Computed values

| compound | space group | system | theory | remark | result | experiment |
|---|---|---|---|---|---|---|
| AgIn$_4$ | I4$_1$/a, no. 88 | - | DFT (r2SCAN) | doubtful: it includes the strain energy of another functional's geometry | formation energy -0.01 eV/atom | - |
| Rh$_4$Cu$_2$In$_2$BC | I4/mmm, no. 139 | +2.25% [110]/[001] shear strain | hybrid DFT (HSE06) | - | calculated band gap 0.00 eV | - |
| SrMg$_2$Au$_2$Al$_2$ | R$\bar{3}$m, no. 166 | - | DFT (r2SCAN) | - | formation energy -0.50 eV/atom | - |
| VNiSi | P6$_3$/mmc, no. 194 | - | DFT (r2SCAN) | - | density 6.456 g/cm³; mean distance to the nearest neighbour 2.393 Å; lattice constant a 3.966 Å; lattice constant c 5.201 Å; shortest distance from Ni to another atom 2.290 Å | - |
| Nb$_2$TaVGe$_2$ | Immm, no. 71 | - | hybrid DFT (HSE06) | - | bulk modulus 196 GPa | - |
| Ta$_2$Ir$_5$RuSi$_4$ | I4/mmm, no. 139 | - | hybrid DFT (HSE06) | - | calculated band gap 0.00 eV | - |
| Lu$_2$IrCo | P4/mmm, no. 123 | - | DFT-LDA | - | net magnetic moment 0.00 μB/atom | - |
| AuAg$_4$CuSn$_4$ | Pm, no. 6 | biaxially strained by +2% in the (001) plane | MACE-MPA-0 (machine-learned potential) | - | volume 22.2 Å³/atom | - |
| ZrNi$_2$Si$_2$ | I4/mmm, no. 139 | - | mBEEF | - | density of states within about 0.2 eV of the Fermi level 0.535 states/eV per atom | - |
| BaYLiS$_3$ | P2$_1$/m, no. 11 | - | LAK | - | mean electron effective mass 0.50 m_e | - |
| W$_2$MoS$_6$ | P$\bar{6}$m2, no. 187 | - | rVV10 | - | calculated smallest direct gap 1.390 eV | - |
| Rh2ZnCoBi8 | I4/mmm | - | DFT (PBEsol) | - | volume 24.7 Å³/atom | - |
| wurtzite zinc monoselenide | P6$_3$mc, no. 186 | uniaxial strain ε = -1.5% along [1$\bar{1}$00] | MGGAC | - | calculated band gap 2.65 eV | unstrained ZnSe (wurtzite, P63mc): band gap = 2.8 eV (0 K, direct) |
| Au3Pd4 | I4/mmm | - | hybrid DFT (HSE06) | - | density of states within about 0.2 eV of the Fermi level 0.647 states/eV per atom | - |
| Be$_3$Zn$_4$S$_5$Se$_2$ | R3m, no. 160 | - | DFT (r2SCAN) | - | mean electron effective mass 0.27 m_e | - |
| V$_3$Hf$_2$Ta$_3$C$_8$ | P2/m, no. 10 | - | vdW-DF2 | doubtful: it includes the strain energy of another functional's geometry | formation energy -0.55 eV/atom | - |